First-principles data

gas-phase reaction SiHMe3 + NH3 → SiMe3(NH2) + H2 / PBE0-D3(BJ) / enthalpy change of the reaction at 298 K -39.8 kJ mol⁻¹ / entropy of reaction at 298 K and 1 bar -18 J/(mol K)
5-layer stack of WSe2 in AbA CaC BcB CaC AbA stacking, stacking written from the bottom layer up, anion sites capitalized / rev-vdW-DF2 (remark: not checked against measurements) / ΔV (electrostatic potential averaged over atomic sites, layer 2 − layer 1, counted from the bottom) 62.1 mV / ΔV (electrostatic potential averaged over atomic sites, layer 3 − layer 2, counted from the bottom) 52.1 mV / ΔV (electrostatic potential averaged over atomic sites, layer 4 − layer 3, counted from the bottom) -52.1 mV / ΔV (electrostatic potential averaged over atomic sites, layer 5 − layer 4, counted from the bottom) -62.1 mV
NH2/NH-terminated a-Si3N4 (4.3 NH2 nm⁻², 4.3 NH nm⁻²), F atom (bonded to Si; F-Si 1.60 Å; one of 3 alike) of intact adsorbed SiF4, adsorbate coverage of 0.86 per nm² / PBEsol ΔSCF on r2SCAN+rVV10 geometries (remark: not checked against measurements; one small patch, and a learned potential made the glass; the surface is metastable, as it has a lower form; at best metastable, as a reacted form is lower) / F 1s XPS chemical shift referenced to the F atom bonded to Si in the free SiF4 molecule -4.10 eV
wurtzite cadmium monosulfide (space group P6_3mc, no. 186), Zr_Cd / r2SCAN+rVV10 with HSE06 band edges + a polaron self-interaction correction (remark: less sure for a partly filled d or f shell) / (+2/+1) CTL above the VBM 1.78 eV / (+2/+1) CTL below the CBM 0.45 eV
3C-SiC (space group F-43m), interstitial Fe, with the pure elements as reservoirs / rev-vdW-DF2 with HSE06 band edges (remark: a lower state may be missing; not checked against measurements) / defect formation energy at mid-gap 4.51 eV / thermodynamically stable charge state at E_F = E_VBM + E_g/2 2 e
surface step cyclo[CH2CH2CH2CH2CH2]* → cyclo[CH2CH2CH2CH2CH]* + H* on the Si-terminated C54-TiSi2(111) surface / optB88-vdW//rev-vdW-DF2 (remark: the same calculation in rev-vdW-DF2 missed its lab check) / E_a from the adsorbed reactant 1.51 eV / transition-state energy relative to the gas-phase reactant 1.01 eV
reaction Mo(C2H5)F5* + H* → MoF5* + C2H6* on the Mo(110) surface / harmonic transition-state theory on r2SCAN+rVV10//rev-vdW-DF2 (remark: the same calculation in rev-vdW-DF2 missed its lab check on barriers; only an estimate, as no saddle converged; a reactant or product has no intact minimum) / 300 °C reverse rate constant per site at unit coverages, log10(k/s⁻¹) -6.0
cubic aluminium (Al) (space group Fm-3m, no. 225), Si_Al-O_i pair, supercell size: 108 sites / r²SCAN (remark: not checked against measurements; may not be converged with the k-mesh; only an order of magnitude, with no vibrational entropy) / log₁₀ K_pair at 100 °C (dilute-limit equilibrium ratio of pair concentration to the product of isolated-solute concentrations, all per host atom) 1.6 / log₁₀ K_pair at 400 °C (dilute-limit equilibrium ratio of pair concentration to the product of isolated-solute concentrations, all per host atom) 1.4
gaseous IBr, name: iodine monobromide / binary-encounter-Bethe (BEB) theory on Hartree-Fock orbitals with an ωB97M-V threshold (remark: not checked against measurements) / Maxwellian electron-impact ionization rate coefficient at T_e = 2 eV 4.5e-16 m³/s / Maxwellian electron-impact ionization rate coefficient at T_e = 3 eV 3.2e-15 m³/s / Maxwellian electron-impact ionization rate coefficient at T_e = 5 eV 1.8e-14 m³/s / Maxwellian electron-impact ionization rate coefficient at T_e = 10 eV 8.1e-14 m³/s
ceria (ceric oxide) (space group Fm-3m, no. 225), Mo_i / r²SCAN / shortest Mo–O bond length, q = +6 1.82 angstrom / shortest Mo–O bond length, q = +4 2.13 angstrom / shortest Mo–O bond length, q = +2 2.20 angstrom
Ir(acac)3 adsorbed on bare Ir(111), 0.63 intact molecules per nm² / r2SCAN+rVV10 / shortest O(adsorbate)-Ir(surface) bond length 2.03 angstrom / shortest C(adsorbate)-Ir(surface) bond length 2.16 angstrom / largest C-O bond length change upon adsorption 0.166 angstrom / largest C-C bond length change, adsorbed minus free molecule 0.103 angstrom / largest Ir-O bond length change upon adsorption 0.075 angstrom
gas-phase dissociative ionization e⁻ + GaCl3(NMe3) → GaCl2(NMe3) + Cl⁺ + 2 e⁻ / ωB97M-V//ωB97X-D3(BJ) (remark: not checked against measurements) / thermochemical threshold at 0 K 17.55 eV
a bilayer of WSSe (S-W-Se from the bottom) on MoSSe (Se-Mo-S from the bottom) in AbA AbA stacking, sites lettered from the bottom, anions in capitals, strained to a common lattice / HSE06-D3(BJ) on r2SCAN+rVV10 geometries (remark: not checked against measurements; sensitive to the layer spacing, which this method didn't relax) / energy relative to AbA BcB stacking 128.77 meV per unit cell
Eu-doped polar orthorhombic HfO2 (Pca2₁) with Eu on 6.25% of cation sites and charge-compensating vacancies on 1.56% of O sites, stress-free, one Hf30Eu2O63 SQS, monodomain, 1 = long axis, 3 = polarization direction with fluorite as the nonpolar reference / HSE (remark: not checked against measurements) / second-order elastic constant C11 351 GPa / second-order elastic constant C22 396 GPa / second-order elastic constant C33 393 GPa / second-order elastic constant C23 127 GPa / second-order elastic constant C13 103 GPa / second-order elastic constant C12 137 GPa
isolated neutral Na–Ir atom pair, zero of energy at infinitely separated atoms, lowest electronic state obtained / scalar-relativistic LDA (remark: not checked against measurements; lacks spin-orbit coupling, which matters here) / interaction potential at an internuclear distance of 0.9 Å 150.3 eV / interaction potential at an internuclear distance of 1 Å 93.63 eV / interaction potential at an internuclear distance of 1.1 Å 57.80 eV / interaction potential at an internuclear distance of 1.2 Å 35.44 eV / interaction potential at an internuclear distance of 1.3 Å 21.68 eV / interaction potential at an internuclear distance of 1.4 Å 13.30 eV
the aqueous cleavage of the Ge-Si bond of GeH2(SiH3)-SiH3 (a cluster model of SiGe) by water (helped by HF), 3 further explicit waters, etchant at 1 mol/L, direct path with no adduct / ωB97M-V/C-PCM//B3LYP-D4 (remark: this method missed its lab check; the change with temperature is unreliable; ωB97M-V's barriers for Ge and SiGe are far above those from measured etch rates) / log10(k_Eyring/s⁻¹) per bond at 80 °C with 1 mol/L etchant -17.3
alpha-tin(II) oxide, Ta_i / r2SCAN+rVV10 / Bader charge on Ta for defect charge state q = +2 2.27 e / Bader charge on Ta for defect charge state q = 0 2.10 e
a-In–Ga–Zn–O with cation ratio In:Ga:Zn = 3:1:2, O atom (bonded to 1 In, 1 Ga and 1 Zn; 3.79 Å from the defect) at an O vacancy (charge 0; the missing O was bonded to 1 In and 3 Zn; nearest metals In at 1.7 Å, Zn at 2.0 Å, Zn at 2.3 Å, Zn at 2.5 Å and Zn at 3.4 Å) / r²SCAN (remark: such values missed their lab check; a learned potential made the glass; it may ionize in a larger cell) / ¹⁷O C_Q 4.88 MHz / asymmetry parameter η of the electric field gradient tensor 0.31
sulfur substituting for aluminum at the Σ7 (321)[-111] symmetric tilt grain boundary in CsCl-type RuAl, replacing aluminum 2.3 Å from the grain-boundary plane, one solute atom for every 1.00 nm² / r²SCAN (remark: not checked against measurements) / segregation energy relative to a substitutional site in bulk RuAl (negative = favorable segregation) -0.41 eV
InGaZnO4 (amorphous, quench rate = 3 K/ps), O atom (bonded to 2 In and 2 Zn; 2.96 Å from the defect) at an O vacancy (charge +2; the missing O was bonded to 2 In, 1 Ga and 1 Zn; nearest metals In at 2.3 Å, Zn at 2.4 Å, In at 2.4 Å, Ga at 2.7 Å and Zn at 3.2 Å) / HSE06 on r2SCAN geometries (remark: such values missed their lab check; a learned potential made the glass) / ¹⁷O C_Q -2.80 MHz
amorphous In-Ga-Zn oxide (In:Ga:Zn = 3:2:1), Zn atom (neighbours O at 1.86, 1.93 and 1.95 Å; nearest metal Ga at 2.91 Å; 2.83 Å from the defect) at an O vacancy (charge +2; the missing O was bonded to 2 In and 1 Zn; nearest metals In at 2.3 Å, In at 2.6 Å, Zn at 2.8 Å, Ga at 2.9 Å and Ga at 3.4 Å) / LAK on r2SCAN geometries (remark: such values missed their lab check; a learned potential made the glass) / ⁶⁷Zn quadrupolar coupling constant C_Q 45.6 MHz / asymmetry parameter η of the electric field gradient tensor 0.45
planar-constrained hexagonal h-GaN with 25% of the cations replaced by Ca and 25% by Si, zero stress, one Ga24Ca12Si12N48 special quasirandom structure (SQS) / r2SCAN+rVV10 (remark: not checked against measurements) / cell length a 3.395 angstrom / cell parameter c 4.842 angstrom
carbon-doped oxide (SiCOH) with two CH3 for every three Si (amorphous Si27C18O45H54 model), one HCl molecule, energetically preferred site in one glass model, centered 2.67 Å from the nearest atom of the unperturbed network, closest approach H–O at 1.80 Å / r2SCAN on r2SCAN+rVV10 geometries (remark: not checked against measurements; the glass is a bond-switching model) / gas insertion energy E_ins (w.r.t. the free gas, negative for binding) -0.17 eV
bare Ru(0001) slab, reaction Si(nPr)Cl3 → SiC3H7Cl* + Cl* + Cl* (in which further bonds part too; Si(nPr)Cl3 = trichloro(propyl)silane), simulation cell cross-section 1.01 nm² / RPBE//r2SCAN+rVV10 (remark: not checked against measurements; other bonds change too) / reaction energy with the products still adsorbed and the surface annealed, referenced to the separated reactants -1.72 eV
aqueous complexation reaction [RuO(H2O)5]2+ + NH3 = [RuO(NH3)(H2O)4]2+ + H2O / ωB97M-V/C-PCM//B3LYP-D4 with no outer waters (remark: not checked against measurements, and ωB97M-V/SMD's mean absolute error on binding constants is 8.1 log units) / log10 equilibrium constant (25 °C) 13.4
TiO2 (α-PbO2 prototype, 8 f.u.) with 2 Al-for-Ti and 2 Ta-for-Ti substitutions, lowest in energy of the arrangements tried, relaxed to σ_ij = 0, P-1 space group / r2SCAN+rVV10 (remark: not checked against measurements; the α-PbO2-type cell's phonons weren't tested) / smallest lattice constant 4.531 angstrom / length of the second-longest cell vector 4.878 angstrom / longest lattice parameter 5.467 angstrom / V per formula unit 30.21 Å^3 / largest displacement magnitude u_max from ideal positions 0.13 angstrom
water-solvated [Hf(SO3)(OH)2(H2O)3] complex, pentagonal bipyramidal, singlet, ligand bound by 2 O; ligand, in any protonation state: sulfite / ωB97M-V/SMD//B3LYP-D4 with 12 explicit outer waters / total charge on the outer waters from IAO population analysis 0.09 e
L12 ZrIr3 (space group Pm-3m, no. 221) / RPBE + Boltzmann transport with electron-phonon scattering (remark: the same calculation in r2SCAN missed its lab check on Hall coefficients for a constant mean free path) / low-field ordinary Hall constant at 295 K (positive if hole-like) 3.83 ×10⁻¹⁰ m³/C / Hall mobility limited by electron-phonon scattering at T = 295 K 35 cm²/(V s)
the reaction SiClN(CH3)2* → N(CH3)2* + SiCl* on Si-terminated CoSi2(111) / RPBE//rev-vdW-DF2 (remark: not checked against measurements) / reaction energy with each species adsorbed separately -0.06 eV
gaseous RuMeF, name: fluoro(methyl)ruthenium / PBE0-D3(BJ)//ωB97X-D3(BJ) / electronic energy of the S = 1 state relative to the S = 2 state 0.40 eV
the gas-phase reaction AlH2(iPr) → AlH + C3H8 / transition-state theory on ωB97M-V//PBE0-D3(BJ) (remark: not checked against measurements) / base-10 logarithm of the high-pressure limiting rate constant (in s⁻¹) at 200 °C -14.3 / base-10 logarithm of the high-pressure limiting rate constant (in s⁻¹) at 300 °C -9.6 / base-10 logarithm of the high-pressure limiting rate constant (in s⁻¹) at 400 °C -6.2
reaction Zr(CH3)(Cp)* → Zr(Cp)* + CH3* on Si-terminated ZrSi2(021) (axes c < a < b) / r2SCAN+rVV10//rev-vdW-DF2 (remark: the same calculation in rev-vdW-DF2 missed its lab check) / E_a from the adsorbed reactant 0.15 eV